| compound | method | remark | ΔE_ads in the physisorption well (negative when bound) [eV] |
|---|---|---|---|
| isolated H2O molecule on free-standing 1L h-BN with a 4-atom pore formed by removing one N and its three nearest neighbours, whose 6 rim atoms are each bonded to one H | HSE06-D3(BJ) on r²SCAN+rVV10 geometries | r2SCAN+rVV10 missed its lab check on the few such cases measured | -0.360 |